Computed values

TiO2 (rutile phase, 8-f.u. supercell, 1 Ti replaced with Ge), (101) film clamped to the lattice of IrO2, space group P-1, the ideal rutile cell's axes
functional: PBEsol on r²SCAN+rVV10 geometries
remark: this method missed its lab check
optical permittivity along a: 7.04
optical permittivity along b: 6.83
optical permittivity along c: 8.21

anatase-phase TiO2, stress-free, space group I41/amd, the ideal anatase cell's axes a ≤ b
functional: GGA-PBEsol
remark: the same calculation in PBEsol on the r2SCAN+rVV10 structure missed its lab check
optical permittivity along a: 6.86
optical permittivity along b: 6.86
optical permittivity along c: 6.27

Zn-substituted anatase TiO2 with 2 Zn on the Ti sublattice and 2 vacancies on the O sublattice per 8 f.u., lowest arrangement found, stress-free, space group P21, the ideal anatase cell's axes a ≤ b
functional: LDA
remark: the same calculation in PBEsol on the r2SCAN+rVV10 structure missed its lab check; the anatase cell is probably only metastable; the anatase cell is partly reconstructed
optical permittivity along a: 5.52
optical permittivity along b: 5.67
optical permittivity along c: 5.92

RP-phase Sr2TiO4 co-doped with 1 La at the Sr site and 1 Sc at the Ti site per 4 f.u., lowest arrangement found, stress-free, space group P1, the ideal Ruddlesden-Popper cell's axes a ≤ b
functional: PBEsol on r²SCAN+rVV10 geometries
remark: this method missed its lab check
optical permittivity along a: 4.94
optical permittivity along b: 4.97
optical permittivity along c: 4.75

perovskite-phase SrHfO3 with Ba occupying 2 of the Sr sites in 8 formula units, one quasi-random cell, stress-free, space group P21/m, pseudocubic axes a ≤ b ≤ c
functional: GGA-PBEsol
remark: the same calculation in PBEsol on the r2SCAN+rVV10 structure missed its lab check
optical permittivity along a: 4.50
optical permittivity along b: 4.51
optical permittivity along c: 4.55

RP Ba2HfO4, (001) film at +2% biaxial strain, space group P42/ncm, the ideal Ruddlesden-Popper cell's axes a ≤ b
functional: LDA
remark: the same calculation in PBEsol on the r2SCAN+rVV10 structure missed its lab check; functionals give different space groups
optical permittivity along a: 4.38
optical permittivity along b: 4.38
optical permittivity along c: 4.55

perovskite-phase SrTiO3 with Sn occupying 1 of the Ti sites in 8 formula units, stress-free, space group R3, pseudocubic axes a ≤ b ≤ c
functional: GGA-PBEsol
remark: the same calculation in PBEsol on the r2SCAN+rVV10 structure missed its lab check
optical permittivity along a: 5.75
optical permittivity along b: 5.75
optical permittivity along c: 5.75

perovskite-phase SrTiO3 with Ba occupying 1 of the Sr sites in 4 formula units, (001) film clamped to the lattice of SrMoO3, space group Pmm2, pseudocubic axes a ≤ b
functional: GGA-PBEsol
remark: the same calculation in PBEsol on the r2SCAN+rVV10 structure missed its lab check; for one orientation of the dopants; its symmetry isn't settled
optical permittivity along a: 5.91
optical permittivity along b: 5.91
optical permittivity along c: 6.25

perovskite-type SrTiO3/LaAlO3 superlattice with (111) interfaces, 3 and 1 cation planes in turn, stress-free, space group P1, pseudocubic axes a ≤ b ≤ c
functional: PBEsol on r²SCAN+rVV10 geometries
remark: this method missed its lab check
optical permittivity along a: 5.66
optical permittivity along b: 5.68
optical permittivity along c: 5.69

perovskite SrTiO3 with 7 Sn for Ti in 8 formula units, one quasi-random cell, stress-free, space group P-1, pseudocubic axes a ≤ b ≤ c
functional: LDA
remark: the same calculation in PBEsol on the r2SCAN+rVV10 structure missed its lab check
optical permittivity along a: 4.48
optical permittivity along b: 4.49
optical permittivity along c: 4.50

RP Ca2TiO4, stress-free, space group Pbca, the ideal Ruddlesden-Popper cell's axes a ≤ b
functional: GGA-PBEsol
remark: the same calculation in PBEsol on the r2SCAN+rVV10 structure missed its lab check
optical permittivity along a: 5.13
optical permittivity along b: 5.13
optical permittivity along c: 4.80

perovskite-phase SrTiO3 with Zr occupying 1 of the Ti sites in 4 formula units, (001) film at -2% biaxial strain, space group P4, pseudocubic axes a ≤ b
functional: GGA-PBEsol
remark: the same calculation in PBEsol on the r2SCAN+rVV10 structure missed its lab check; for one orientation of the dopants
optical permittivity along a: 5.74
optical permittivity along b: 5.74
optical permittivity along c: 5.42

perovskite SrTiO3 with 1 Y and 1 Nb both substituting for Ti per 8 formula units, lowest arrangement found, stress-free, space group P1, pseudocubic axes a ≤ b ≤ c
functional: PBEsol on r²SCAN+rVV10 geometries
remark: this method missed its lab check
optical permittivity along a: 5.35
optical permittivity along b: 5.47
optical permittivity along c: 5.46

TiO2 (rutile phase, 8-f.u. supercell, 1 Ti replaced with Sn), (110) film clamped to the lattice of RuO2, space group C2/m, the ideal rutile cell's axes a ≤ b
functional: PBEsol on r²SCAN+rVV10 geometries
remark: this method missed its lab check
optical permittivity along a: 7.02
optical permittivity along b: 7.02
optical permittivity along c: 8.05

Ruddlesden-Popper Sr5Ti4O13, (001) film at +3% biaxial strain, space group Cmc21, the ideal Ruddlesden-Popper cell's axes a ≤ b
functional: PBEsol on r²SCAN+rVV10 geometries
remark: this method missed its lab check
optical permittivity along a: 5.27
optical permittivity along b: 5.27
optical permittivity along c: 5.48

anatase TiO2 co-doped with 4 In and 4 Ta on Ti sites per 8 formula units, lowest arrangement found, stress-free, space group P2/c, the ideal anatase cell's axes a ≤ b
functional: GGA-PBEsol
remark: the same calculation in PBEsol on the r2SCAN+rVV10 structure missed its lab check
optical permittivity along a: 4.38
optical permittivity along b: 4.38
optical permittivity along c: 4.40

In-doped anatase TiO2 with 2 In substituting for Ti and 1 oxygen vacancy per 8 formula units, lowest arrangement found, stress-free, space group P1, the ideal anatase cell's axes a ≤ b
functional: LDA
remark: the same calculation in PBEsol on the r2SCAN+rVV10 structure missed its lab check; the anatase cell is probably only metastable; the anatase cell is partly reconstructed
optical permittivity along a: 5.43
optical permittivity along b: 5.33
optical permittivity along c: 5.52

perovskite NdLuO3, stress-free, space group Pnma, pseudocubic axes a ≤ b ≤ c
functional: LDA
remark: the same calculation in PBEsol on the r2SCAN+rVV10 structure missed its lab check
optical permittivity along a: 4.68
optical permittivity along b: 4.68
optical permittivity along c: 4.38

Y-substituted rutile TiO2 with interstitial hydrogen (8-f.u. supercell, 1 Y_Ti, 1 H_i), lowest arrangement found, stress-free, space group P1, the ideal rutile cell's axes a ≤ b
functional: GGA-PBEsol
remark: the same calculation in PBEsol on the r2SCAN+rVV10 structure missed its lab check
optical permittivity along a: 6.12
optical permittivity along b: 6.17
optical permittivity along c: 6.98

Ruddlesden-Popper Ca2ZrO4, (001) film at 0% biaxial strain, space group Pbca, the ideal Ruddlesden-Popper cell's axes a ≤ b
functional: GGA-PBEsol
remark: the same calculation in PBEsol on the r2SCAN+rVV10 structure missed its lab check
optical permittivity along a: 4.21
optical permittivity along b: 4.21
optical permittivity along c: 4.09

Ga/Sb co-substituted rutile TiO2 (4 Ga and 4 Sb per 8 f.u., each replacing one Ti), lowest arrangement found, stress-free, space group P-421m, the ideal rutile cell's axes a ≤ b
functional: LDA
remark: the same calculation in PBEsol on the r2SCAN+rVV10 structure missed its lab check
optical permittivity along a: 4.41
optical permittivity along b: 4.41
optical permittivity along c: 4.74

perovskite-phase SrTiO3 with Hf occupying 1 of the Ti sites in 4 formula units, (111) film at -2% biaxial strain, space group P1, pseudocubic axes a ≤ b ≤ c
functional: GGA-PBEsol
remark: the same calculation in PBEsol on the r2SCAN+rVV10 structure missed its lab check; for one orientation of the dopants
optical permittivity along a: 5.68
optical permittivity along b: 5.71
optical permittivity along c: 5.58

anatase cell of 8 TiO2 units with aluminum replacing 2 of the titanium atoms and 2 H in the interstices, lowest arrangement found, stress-free, space group P21, the ideal anatase cell's axes a ≤ b
functional: GGA-PBEsol
remark: the same calculation in PBEsol on the r2SCAN+rVV10 structure missed its lab check
optical permittivity along a: 5.98
optical permittivity along b: 5.98
optical permittivity along c: 5.01

anatase TiO2 co-doped with 2 Sc and 1 W on Ti sites per 16 formula units, lowest arrangement found, stress-free, space group C2, the ideal anatase cell's axes a ≤ b
functional: GGA-PBEsol
remark: the same calculation in PBEsol on the r2SCAN+rVV10 structure missed its lab check; functionals give different space groups
optical permittivity along a: 6.42
optical permittivity along b: 6.42
optical permittivity along c: 5.85